First-principles data

compound, case, method, remark, result
amorphous oxide with a metal composition of In:Ga:Zn = 3:1:2, "interstitial H (charge 0; as H on metal; nearest metals Zn at 1.9 Å, In at 2.0 Å, Ga at 2.6 Å, In at 2.9 Å and Zn at 3.0 Å)", HSE06, not checked against measurements; a learned potential made the glass; the structure isn't a minimum in HSE06, "−U/2 with U = E(q+1) + E(q−1) − 2E(q), positive if this form is never stable, counting only the hydride at -1 2.46 eV"
amorphous oxide with a metal composition of In:Ga:Zn = 10:1:1, "O vacancy holding one H (charge 0; as H on metal; the missing O was bonded to 3 In and 1 Ga; nearest metals Ga at 1.8 Å, In at 2.3 Å, In at 2.5 Å, In at 2.8 Å and In at 3.5 Å)", HSE06, not checked against measurements; a learned potential made the glass; it may ionize in a larger cell, E(q) − [E(q+1) + E(q−1)]/2 (positive means charge state q is never stable) 0.66 eV
amorphous-phase InGaZnO₄, "O vacancy with one H 3.5 Å away (charge 0; as H on metal; the missing O was bonded to 1 In, 1 Ga and 2 Zn; the metals nearest to the vacant site are Zn at 1.6 Å, Ga at 2.1 Å, Zn at 2.2 Å, Zn at 2.2 Å and Zn at 3.6 Å)", HSE06, not checked against measurements; a learned potential made the glass; a separate and much higher structure than the next lower charge's, E(q) − [E(q+1) + E(q−1)]/2 (positive means charge state q is never stable) 3.88 eV
amorphous oxide of In and Zn in the atomic ratio 1:2, "O vacancy holding one H (charge 0; as H on metal; the missing O was bonded to 1 In and 3 Zn; nearest metals Zn at 2.0 Å, Zn at 2.3 Å, Zn at 2.3 Å, In at 2.4 Å and Zn at 2.7 Å)", HSE06, not checked against measurements; a learned potential made the glass; it may ionize in a larger cell, E(q) − [E(q+1) + E(q−1)]/2 (positive means charge state q is never stable) 0.35 eV
amorphous In-Ga-Zn oxide (In:Ga:Zn = 5:1:3), "O vacancy holding one H (charge 0; as H on metal; the missing O was bonded to 2 In, 1 Ga and 1 Zn; nearest metals Ga at 2.0 Å, In at 2.1 Å, In at 2.2 Å, Zn at 2.4 Å and In at 3.4 Å)", HSE06, not checked against measurements; a learned potential made the glass, E(q) − [E(q+1) + E(q−1)]/2 (positive means charge state q is never stable) 1.55 eV
amorphous oxide with a metal composition of In:Ga:Zn = 1:2:1, "O vacancy with one H 3.8 Å away (charge 0; as H on metal; the missing O was bonded to 1 In and 2 Ga; the metals nearest to the vacant site are In at 1.5 Å, Ga at 1.8 Å, Zn at 2.3 Å, Ga at 2.8 Å and Zn at 3.7 Å)", HSE06, not checked against measurements; a learned potential made the glass, E(q) − [E(q+1) + E(q−1)]/2 (positive means charge state q is never stable) 1.96 eV
amorphous In-Ga-Zn oxide (In:Ga:Zn = 1:1:2), "O vacancy with one H 2.1 Å away (charge 0; as H on metal; the missing O was bonded to 1 In, 1 Ga and 2 Zn; the metals nearest to the vacant site are Zn at 1.6 Å, Zn at 1.9 Å, In at 2.2 Å, Ga at 3.0 Å and Ga at 3.5 Å)", HSE06, not checked against measurements; a learned potential made the glass; it may ionize in a larger cell, E(q) − [E(q+1) + E(q−1)]/2 (positive means charge state q is never stable) 0.91 eV
amorphous oxide of Ga and Zn in the atomic ratio 1:5, "O vacancy holding one H (charge 0; as H on metal; the missing O was bonded to 1 Ga and 2 Zn; nearest metals Zn at 1.8 Å, Zn at 2.1 Å, Zn at 2.7 Å, Ga at 2.7 Å and Zn at 2.8 Å)", HSE06, not checked against measurements; a learned potential made the glass, E(q) − [E(q+1) + E(q−1)]/2 (positive means charge state q is never stable) 1.07 eV